According to r²SCAN, the (10-11) surface of Ta2C (space group R-3m) has a WF of 4.2 eV.
According to r²SCAN, rock-salt yttrium mononitride has a calculated density of 5.83 g/cm³ and a cohesive energy of 6.41 eV atom⁻¹. In the lab, it shows a density of 5.87 g/cm³ (cubic) and a cohesive energy of 1197 kJ/mol (heats of formation).
According to r²SCAN, Zr₃AlGe₂Si₃ (space group Fdd2, no. 43) has an E_form of -0.5 eV atom⁻¹.
At the r²SCAN level, the (010) surface of CsAlAs₂Se₅ (space group P1, no. 1) (remark: may be polar) shows an E_surf of 0.3 J m-2.
At the r²SCAN level, the (0001) surface of SrY₄Si₃O₁₃ (space group P6₃, no. 173) (remark: may be polar) shows an E_surf of 1.9 J m-2.
At the r2SCAN+rVV10 level, Li₈PbHg₄Sn₃Te₁₆ (space group P4̄, no. 81) shows a compression modulus of 27 GPa.
At the r²SCAN level, Ba₂(O₂)₂·H₂O (space group Fmm2, no. 42) shows a calculated energy band gap of 3.2 eV.
According to r²SCAN, NaScTe₂ (space group R3̄m, no. 166) has a calculated density of 4.64 g/cm³, a decomposition energy (negative if stable) of -91 meV atom⁻¹ and a cohesive energy of 3.82 eV atom⁻¹.